Simulation summary

Pd₃Rb₂Se₄ (Fddd) (ε_biax = -0.75% in the (001) plane) was studied in MACE-MPA-0+D3(BJ) (machine-learned potential), where its total energy per atom referenced to zero strain equals 0.503 meV per atom and its ⟨σ∥⟩ (tension positive) equals -0.419 GPa.

Within PBE, Mo2C (Pbcn) is found to have a DOS near EF (about ±0.4 eV) of 0.590 states/eV per atom.